Calculated properties

scalar-relativistic r²SCAN predicts that an isolated neutral S–As atom pair (lowest electronic state found, unrestricted calculation) has an expectation value of the total spin-squared operator S² at r = 1.1 Å of 0.76, an expectation value of the total spin-squared operator S² at r = 1.2 Å of 0.76, an expectation value of the total spin-squared operator S² at r = 1.3 Å of 0.76, an expectation value of the total spin-squared operator S² at r = 1.4 Å of 0.76, an expectation value of the total spin-squared operator S² at r = 1.5 Å of 0.76 and an expectation value of the total spin-squared operator S² at r = 1.6 Å of 0.76.
scalar-relativistic r²SCAN predicts that an isolated neutral Sr–Y atom pair (lowest electronic state found, unrestricted calculation) has an expectation value of the total spin-squared operator S² at r = 2.2 Å of 3.77, an expectation value of the total spin-squared operator S² at r = 2.4 Å of 3.79, an expectation value of the total spin-squared operator S² at r = 2.6 Å of 3.96, an expectation value of the total spin-squared operator S² at r = 2.8 Å of 1.91 and an expectation value of the total spin-squared operator S² at r = 3 Å of 1.94.